Simulation summary

Crystal, Symmetry, System, Functional, Result
SrCuSb, P63/mmc, -1% uniaxial strain along [0001], revPBE, E_strain 0.475 meV/atom; uniaxial normal stress (compression negative) -0.568 GPa
brownmillerite Sr2In2O5, Ima2, +0.8% uniaxial strain along [100], r²SCAN, E_strain 0.274 meV/atom; uniaxial normal stress (compression negative) 0.832 GPa
Bi2FeAlO6, R-3, -1% biaxial strain in the (0001) plane, r²SCAN, magnetic moment 0.50 Bohr magnetons per atom
PbSnCS, P3m1, -, LDA, minimum optical phonon frequency ω_min at the Γ point (imaginary modes negative) 20.16 cm-1
Si2C3, R3m, at 9 GPa, PBEsol, volume per atom 9.0 A^3/atom
ThCN, C2/m, -1% biaxial strain in the (100) plane, r²SCAN, low-frequency dielectric constant 19.2
BaCaTi2O6, Pmm2, on the lattice of BaPbTi2O6, PBE, computed band gap 2.01 eV
CdI2, -, "sheet, +3% biaxial strain in its plane", LDA, electron affinity χ 4.13 eV